Calculated properties

Sr3V2O8 in R-3m
functional: r2SCAN
mean electronic relative permittivity: 3.590
long-wavelength refractive index (mean over directions): 1.895
birefringence (extraordinary less ordinary index): 0.012

CdZnS2 in P3m1, -1% biaxial strain in the (0001) plane
functional: PBEsol
remark: doubtful
mean electronic relative permittivity: 6.244
long-wavelength refractive index (mean over directions): 2.499

RbCs2K2F5 in C2/m
functional: PBEsol
mean electronic relative permittivity: 2.242
long-wavelength refractive index (mean over directions): 1.498

trigonal BaTiP₂S₈ in P3̄, ε_biax = +1.5% in the (0001) plane
functional: r2SCAN
remark: doubtful
mean electronic relative permittivity: 8.748
long-wavelength refractive index (mean over directions): 2.958

orthorhombic MgAs₂ in Pna2₁
functional: LDA
remark: doubtful
mean electronic relative permittivity: 9.462
long-wavelength refractive index (mean over directions): 3.076

triclinic InPSTe₃ in P1
functional: r2SCAN+D4
remark: doubtful
mean electronic relative permittivity: 8.924
long-wavelength refractive index (mean over directions): 2.987

monoclinic Rb₂AuCuSe₂ in C2/m, uniaxial strain ∥ [100]: -1%
functional: r2SCAN+D3(BJ)
mean electronic relative permittivity: 4.441
long-wavelength refractive index (mean over directions): 2.107

monoclinic Zn₂Ge₂P₃Bi in C2
functional: r2SCAN
remark: doubtful
mean electronic relative permittivity: 14.25
long-wavelength refractive index (mean over directions): 3.775